With r2SCAN, we obtain for Bi migration by the vacancy mechanism in MoSi2 [I4/mmm] (on Si's site, paired with a vacancy of Si) a Bader charge on Bi at the saddle point of 0.01 e, a local magnetic moment on Bi in the transition state of 0 μB, a defect relaxation volume in the saddle-point configuration of 12.5 Å^3, a d_min(Bi-Mo) at the TS of 2.67 Å and a d_min(Bi-Si) at the TS of 2.71 Å. Calculations on the Irᵢ defect in WC [P6̄m2] with PBEsol on r2SCAN geometries (remark: not checked against measurements) yield an E_sol(Ir) vs. bulk Ir of 11.76 eV. With ωB97M-V//ωB97X-D3(BJ), we obtain for the gas-phase dissociation Hf(NiPr2)(OMe)3⁺ → Hf(OMe)3 + NiPr2⁺ (rearranged) (remark: not checked against measurements) a ΔE_diss(0 K) of 1.73 eV. Calculations on the band of the Hf-N stretch of NH2 bonded to Hf (mixed with the motion of the slab's own bonds; one mode per cell) at the reacting site after the step O-HfCl3* + NH3 → O-HfCl2(NH2)* + HCl (earlier: HfCl4 binds at O-H and loses Cl as HCl) on alpha-cristobalite SiO₂ (101) surface carrying 4.9 × 10¹⁴ single silanols/cm² (A_cell = 1.6 nm²) with r2SCAN+rVV10 (remark: such values missed their lab check in r2SCAN+rVV10; the product may have lower forms; less sure, as it couples to atoms that were held) yield a vibrational frequency in the harmonic approximation of 591 cm⁻¹. Calculations on gaseous ScI2 (name: scandium diiodide) with binary-encounter-Bethe (BEB) theory on Hartree-Fock orbitals with an ωB97M-V threshold (remark: not checked against measurements; its ionization threshold is unsure) yield an electron-impact ionisation rate coefficient for Maxwellian electrons at kT = 2 eV of 9.9e-16 m³/s, an electron-impact ionisation rate coefficient for Maxwellian electrons at kT = 3 eV of 6.7e-15 m³/s, an electron-impact ionisation rate coefficient for Maxwellian electrons at kT = 5 eV of 3.5e-14 m³/s and an electron-impact ionisation rate coefficient for Maxwellian electrons at kT = 10 eV of 1.4e-13 m³/s. With HSE06 ΔSCF on r2SCAN+rVV10 geometries, we obtain for an N atom (in C16H41HfN4; bonded to H, 2 C and Hf) of reacted Hf(NEt2)4 (turned into C16H41HfN4 (with H from the slab, on O)) on monoclinic HfO₂(1̄11) hydroxylated to 2.3 bridged and 2.3 terminal OH groups/nm² (adsorbed at a surface density of 0.57 × 10¹⁴ per cm²) (remark: its lab check passed, but had no case like this; other products may be lower) a N 1s binding energy (referenced to the vacuum level of the adsorbate-free surface, calibrated to one measured line) of 404.39 eV. Calculations on Sn-O scission by HCl(aq) in Sn(CH₃)(OH)₂-OSn(OH)₂CH₃ (Sn-oxo resist cluster model) (extra explicit H2O: 3, etchant: 1 mol/L, preassociated, pathway: metal binds incoming ligand first) with r2SCAN-D4/SMD//B3LYP-D4 (remark: this method missed its lab check; includes the metal's uptake of water; the metal may hold too few waters; forms with a further bridge, which can be much lower, were left out) yield a relative Gibbs energy of the pre-reactive complex (25 °C, separated reactants as zero) of -50.8 kJ mol⁻¹ and a free energy of the Sn–Cl bond-forming transition state TS1 relative to the isolated reactants at 25 °C of -33.9 kJ mol⁻¹. Calculations on the step in which adsorbed OC(O)CHC(O)O and adsorbed O react to give adsorbed OC(O)CC(O)O and adsorbed OH on Pt(111) with harmonic transition-state theory on rev-vdW-DF2 (remark: this method missed its lab check on barriers) yield a log₁₀(k_1/s⁻¹), forward step, per site with θ = 1 for each adsorbed reactant, T = 200 °C of -1.4, a log₁₀(k_1/s⁻¹), forward step, per site with θ = 1 for each adsorbed reactant, T = 300 °C of 1.1, a log₁₀(k_1/s⁻¹), forward step, per site with θ = 1 for each adsorbed reactant, T = 400 °C of 3.0 and a log10(k_rev/s⁻¹) at 300 °C, per site at unit coverages of 1.4. With LDA, we obtain for antipolar orthorhombic (Pbca) Hf0.75Zr0.25O2 with Y on 12.5% of the cation sites and compensating vacancies on 3.12% of the O sites (stress-free, one quasi-random Hf21Zr7Y4O62 cell) a shortest edge length of the pseudo-cubic unit cell of 5.008 Å, a pseudocubic lattice parameter b_pc, with a_pc ≤ b_pc ≤ c_pc of 5.067 Å and a longest pseudocubic lattice parameter of 5.198 Å. With r2SCAN, we obtain for Si_In–Ti_In in bixbyite In₂O₃ [Ia3̄] (charge +2, C1 symmetry, local vibrational mode: the 3rd highest of 5 found about its light atoms) (remark: its lab check passed, but had no case like this) a ²⁸Si→³⁰Si isotope shift of the harmonic frequency for the defect's Si atom of -10.8 cm⁻¹ and a harmonic wavenumber shift Δν for ¹⁸O-for-¹⁶O substitution at one oxygen atom 1.69 Å from the defect's silicon of -9.2 cm⁻¹. With LC-ωPBE-D3(BJ)/SMD//B3LYP-D4 with no outer waters, we obtain for the aqueous conversion of [Zr(C6H5O)(OH)3(H2O)2] (distorted octahedral, singlet, ligand bound by 1 phenolic O) to [Zr(C6H5O)(OH)3(H2O)3] (pentagonal bipyramidal, singlet, ligand bound by 1 phenolic O) (balanced by liquid water; ligand, in any protonation state: phenolate) (remark: not checked against measurements) a standard free energy change ΔG° at 25 °C of 42.5 kJ mol⁻¹. Calculations on a Ga dangling bond (back-bonds to two As and one O) near Al₂O₃ on In₀.₅Ga₀.₅As(001) with a cation-terminated surface (0.5 Å into the In0.5Ga0.5As from interface 2, the lower cation-terminated (001) face of In0.5Ga0.5As against Al2O3, total charge 0, reaction: Ga-H → bare Ga + H on a nearby anion) with r2SCAN (remark: one path at one site in one model; the products have a lower arrangement; only H's modes are counted; not checked against measurements) yield a zero-point vibrational energy (ZPVE) correction to the forward barrier height, with H of -0.062 eV, a change in forward barrier height due to zero-point energy, deuterated of -0.044 eV, a zero-point shift of the backward barrier, protium of -0.153 eV, a ΔE_ZPE,rev (D) of -0.108 eV, a ZPE correction to the reaction energy (H) of 0.091 eV and a ZPE correction to the reaction energy (D) of 0.065 eV. Calculations on the band of the rock of CH3 bonded to N (mixed with the Hf-N stretch of N bonded to two C and Hf; skeletal bend at N bonded to two C and two Ru; the 4th highest in wavenumber of 4 such; 2 modes per cell) at the reacting site after the step Hf(NMe2)4 → Hf(NMe2)3* + NMe2* on bare Ru(0001) (1.0 nm² cell) with rev-vdW-DF2 (remark: such values missed their lab check in r2SCAN+rVV10; the product may have lower forms) yield an intensity-weighted ⟨ν̃_harm⟩ of 505 cm⁻¹. With ωB97X-D3(BJ), we obtain for the gas-phase protolysis Mo(CH3O)Cl4 + CH3OH → Mo(CH3O)2Cl3 + HCl a d(Mo-Cl) for the reacting bond of reactant 1 of 2.29 Å, a Mayer bond order of the reacting Mo-Cl bond in the first reactant of 1.07, a Hirshfeld partial charge on the Mo atom of the first reactant of 0.72 e, a R_H–O (reacting bond in reactant 2) of 0.96 Å and a H-O Mayer BO (reacting bond, reactant 2) of 0.98. Calculations on C on O's site next to F on O's site in HfZrO4 [Pc] (polar orthorhombic phase, Hf and Zr in alternate (001) planes, charge -2, spin 1/2, on the O site with 1 Hf and 2 Zr at a mean 2.11 Å and the O site with 2 Hf and 2 Zr at a mean 2.19 Å, about C1 symmetry, nucleus: Hf with 7 O at 2.05 to 2.26 Å, 3.23 Å from the atom with the most spin) with HSE06 (remark: hardly checked against measurements for such a metal; the isotropic part lacks core polarization) yield an isotropic component of the ¹⁷⁷Hf hyperfine tensor of -8.45 MHz and a ¹⁷⁷Hf anisotropic hyperfine parameter b (A∥ = a + 2b) of 2.84 MHz. Calculations on gaseous MnO (name: manganese monoxide) with binary-encounter-Bethe (BEB) theory on Hartree-Fock orbitals with an ωB97M-V threshold (remark: not checked against measurements; its ionization threshold is unsure) yield an electron-impact ionisation rate coefficient for Maxwellian electrons at kT = 2 eV of 3.7e-16 m³/s, an electron-impact ionisation rate coefficient for Maxwellian electrons at kT = 3 eV of 2.2e-15 m³/s, an electron-impact ionisation rate coefficient for Maxwellian electrons at kT = 5 eV of 1e-14 m³/s and an electron-impact ionisation rate coefficient for Maxwellian electrons at kT = 10 eV of 4.2e-14 m³/s. Calculations on (Li, Zr)-codoped GaN in the rocksalt structure (8.33% and 16.7% of cation sites, respectively) (zero stress, one Ga₃₆Zr₈Li₄N₄₈ special quasirandom structure (SQS)) with HSE06 on r2SCAN+rVV10 geometries (remark: this method missed its lab check) yield a calculated VBM–CBM gap (counting any defect levels) of 2.74 eV. With HSE06 at r2SCAN's lattice, we obtain for Cu on Ga's site next to O on As's site in zinc-blende GaAs [F-43m] (charge -1, C3v symmetry) an O–Ga separation averaged over 3 neighbours of the defect's oxygen atom (64-site supercell, single-k-point sampling) of 2.010 Å. With r2SCAN+rVV10, we obtain for the band of the O-H stretch of hydrogen-bonded OH bonded to two Al (2 modes per cell) at the reacting site before the step O-H* + HfBr4 → O-HfBr3* + HBr on surface-hydroxylated α-Al₂O₃(0001) with bridge-bonded OH at an areal density of 15.3 nm⁻² (A_cell = 1.4 nm²) (remark: such values missed their lab check in r2SCAN+rVV10) an intensity-weighted ⟨ν̃_harm⟩ of 3583 cm⁻¹ and a harmonic frequency ω of the deuterated analog (D for H) of 2608 cm⁻¹. Calculations on a 2-atom Sn cluster on Rh(111) (lowest form found, unreacted with the surface) with PBEsol (remark: the same calculation in r2SCAN+rVV10 missed its lab check) yield a binding energy per atom relative to isolated adatoms (positive = bound) of 0.06 eV and a ΔE for detaching one adatom to infinite separation on the surface of 0.12 eV. With detailed balance with unit sticking on RPBE//rev-vdW-DF2, we obtain for CH₃CHNCH₃(ads) on Ni₂Al₃(101̄1) with Al termination (remark: the same calculation in rev-vdW-DF2 missed its lab check on binding energies) a log10 k_des(200 °C) in s⁻¹ of 4.5, a log10 k_des(300 °C) in s⁻¹ of 6.9 and a log10 k_des(400 °C) in s⁻¹ of 8.5. With RPBE on r2SCAN geometries, we obtain for an Zr atom inserted into amorphous Ti₄₂C₁₇N₄₁ (optimized from starting points in the largest free-volume pockets, avg. over sites) (remark: the same calculation in r2SCAN missed its lab check; a learned potential made the glass; other atoms move most in some hops; single hops understate the barrier to diffusion) an E_sol at the saddle point of the easiest hop, referenced to bulk Zr of -0.34 eV. Calculations on the (V_O + F) complex near the interface of a Hf₀.₅Zr₀.₅O₂/SiO₂ stack on a Si(001) substrate (0.1 Å into the amorphous SiO2 from interface 2, the first interface of SiO2 with Hf0.5Zr0.5O2) with HSE06 (remark: one site in one model; not checked against measurements) yield an energy required to remove the F atom to a free neutral atom at fixed defect charge +1 of 6.91 eV, an energy gained on binding a free fluorine atom when the Fermi level lies at the valence band maximum of silicon of 5.92 eV, an energy gained on binding a free fluorine atom when the Fermi level lies at silicon mid-gap of 6.48 eV and a binding energy relative to an isolated F atom with the Fermi level at the Si conduction band minimum (positive = bound) of 6.80 eV. With optB86b-vdW, we obtain for a 3-layer stack of α-In2Se3-type In2S3 (fourfold side up) in AcBbA BaCcB CbAaC stacking (sites lettered from the bottom, anions in capitals) (remark: not checked against measurements; rough, as the gap is nearly or fully closed) a dipole potential step (upper vacuum relative to lower vacuum) of 2822.8 mV and an OOP 2D polarization (positive when pointing up) of 24.994 pC/m. With LC-ωPBE-D3(BJ)/SMD//B3LYP-D4, we obtain for the Si–N bond-breaking reaction between HF₂⁻ and a cluster mimicking silicon nitride (SiF₃-NHSiH₃) under aqueous conditions (1 M etchant, 2 more waters treated explicitly, associative channel) (remark: this method missed its lab check) a relative Gibbs energy of the pre-reactive complex (25 °C, separated reactants as zero) of 22.8 kJ mol⁻¹, a G_rel of the Si–F bond-forming, H-transfer transition state TS1 (25 °C, zero at separated reactants) of 26.3 kJ mol⁻¹, a relative Gibbs energy of intermediate 1 (adduct, 25 °C, separated reactants = 0) of -17.7 kJ mol⁻¹, a Gibbs energy ΔG of the 2nd intermediate (addition complex) relative to the infinitely separated reactants at 25 °C of -1.6 kJ mol⁻¹, a relative free energy ΔG of the adduct INT3 at 25 °C with the separated reactants as reference of -56.4 kJ mol⁻¹ and a free energy of the Si–N bond-breaking transition state TS4 relative to the isolated reactants at 25 °C of -22.0 kJ mol⁻¹. With ωB97X-D3(BJ), we obtain for gaseous Ni(PH3)⁻ (doublet, in loosely held pieces, anion of: (phosphine)nickel) a vibrational zero-point energy of 0.663 eV, a lowest harmonic vibrational frequency of 46 cm⁻¹ and a highest harmonic frequency ω_max of 2438 cm⁻¹. With r2SCAN+rVV10, we obtain for a wurtzite AlN(0001) film sandwiched between O-terminated RuO₂(101) electrodes under short-circuit conditions (8 cation planes thick, rutile RuO2 strained to fit the film, single domain, polarized from bottom to top, with one N moved from the film's outermost layer into the electrode at the top interface, one per 50 Å², neutral cell) (remark: not checked against measurements; an electrode reconstructed) a relaxed vacancy–O nearest-neighbor distance of 2.55 Å, a relaxed vacancy–N nearest-neighbor distance of 2.94 Å, a relaxed vacancy–Al nearest-neighbor distance of 1.83 Å, an optimized distance between the moved N and the nearest Ru atom of 1.86 Å and an optimized distance between the moved N and the nearest O atom of 1.33 Å. With r2SCAN, we obtain for an In atom (bonded to 4 O; to 5 O without the defect; 3.81 Å from the defect) at an O vacancy (charge +2; the missing O was bonded to 3 In and 1 Zn; nearest metals In at 2.0 Å, Zn at 2.2 Å, In at 2.4 Å, In at 2.5 Å and In at 3.5 Å) in amorphous indium-zinc oxide (1:1 In:Zn) (remark: such values missed their lab check, which had only other elements; a learned potential made the glass) a nuclear quadrupole interaction constant C_Q(¹¹⁵In) of -326 MHz and an EFG asymmetry parameter η of 0.48. Calculations on Rh(CH₂CHCH₂)(CO) adsorbed on (110)-oriented, Al/Rh-terminated RhAl after prior adsorption of 4.0 Al(CH₃) per nm² (lateral cell area: 1.01 nm²) with RPBE//rev-vdW-DF2 (remark: the same calculation in rev-vdW-DF2 missed its lab check on clean surfaces) yield a formation energy (reference phases: Rh(s), CH₄(g), H₂O(g), H₂(g)) of 4.91 eV and a ΔE_ads relative to the clean surface (positive = weaker adsorption) of 0.38 eV. Calculations on the Irᵢ defect in β-Si₃N₄ (charge -2, spin 1/2, about C3h symmetry, nucleus: Si with 4 N at 1.73 to 1.75 Å, 3.09 Å from the atom with the most spin, mean of 6 alike) with PBEsol on HSE06 geometries (remark: this charge is never the stable one; the isotropic part lacks core polarization) yield a ²⁹Si a_iso of 1.69 MHz and an axial spin-dipolar term b of the ²⁹Si A-tensor (A∥ = a_iso + 2b) of -0.40 MHz. With ωB97M-V without VV10//ωB97X-D3(BJ), we obtain for gaseous Ti(OMe)3(OSiMe3) (name: trimethoxo(trimethylsiloxo)titanium) a permanent dipole moment (PDM) of 1.64 D. With PBEsol ΔSCF on r2SCAN geometries, we obtain for S_O–Zn_Ga in beta-Ga₂O₃ (charge +3, on the Ga site with 6 O at 1.94 to 2.08 Å and the O site with 4 Ga at 1.87 to 2.07 Å, atom: S with 2 O at 1.59 Å, 1 Zn at 2.31 Å and 1 Ga at 2.45 Å, part of the defect) (remark: such values missed their lab check, which had only other elements) a ΔE_B(S 2p) relative to S_O (q = 0) of 5.31 eV.